Formula & Space group & Method & Remark & E_form [eV atom⁻¹] \\
\hline
rhombohedral Zn2PtSr & R3m & TM & doubtful: it includes the strain energy of another functional's geometry & -0.43 \\
Be4IrGa & F-43m & MS2 & doubtful: it includes the strain energy of another functional's geometry & -0.42 \\
Cd4ZnS4Te & Imm2 & LDA & - & -0.62 \\
orthorhombic TaBa2RbO5 & Immm & LDA & doubtful: it includes the strain energy of another functional's geometry & -2.97 \\
Zr4N & Cmmm & TPSS & - & -0.75 \\
trigonal Ga2Mg2Se5 & P-3m1 & LDA & - & -0.90 \\
rhombohedral Sc2CS & R3m & SevenNet-0 (machine-learned potential) & - & -1.34 \\
tetragonal Ga2Cu2La & I4/mmm & HSE06 & - & -0.49 \\
V4Se4BrCl3 & Cm & rVV10 & - & -1.00 \\
Ta2AuSi & P4/mmm & OFR2 & - & -0.16 \\
IrNiSi2 & Pmm2 & vdW-DF2 & - & -0.20 \\
monoclinic InB3P2As2 & Cm & PBEsol+D3(BJ) & doubtful: it includes the strain energy of another functional's geometry & 0.03 \\